We ran PBEsol on the (10-11) surface of RuRh in P-3m1 (9.0 Å film) and found that its density of states within about 0.2 eV of the Fermi energy is 1.380 states/eV per atom.
We ran HSEsol on B2 CoAl in Pm-3m and found that its density of states within about 0.4 eV of the Fermi energy is 0.257 states/eV per atom.
When Na2SrO2 in P-3m1 is calculated with HSE06, the volume per atom is 15 Å³/atom.
We ran r2SCAN on a Cr-for-Zn substitution (Cr_Zn) in wurtzite ZnTe in P6_3mc (1 of 18 replaced) and found that its total spin moment ms of the cell is 4 μ_B and its largest on-site spin moment is 3.833 μ_B.
When ordered Zr0.5Ti0.5As in P6_3mc is calculated with PET-MAD-S 1.6 (machine-learned potential) (remark: without LO-TO splitting), the highest phonon wavenumber at q = 0 (without LO–TO splitting) is 274 cm-1.
We ran optB88-vdW on the (100) facet of BaZn2AsSb in P4/nmm (7.3 Å thick) and found that its work function φ is 3.8 eV.
When the (100) facet of Y4Ga2O in I4/mmm (6.7 Å thick) is calculated with r2SCAN+D3(BJ), the density of states within about 0.2 eV of the Fermi energy is 0.940 states/eV per atom.
We ran HSE06 on the (100) surface of LuFe2Si2 in I4/mmm (5.8 Å film) (remark: doubtful) and found that its work function φ is 4.2 eV.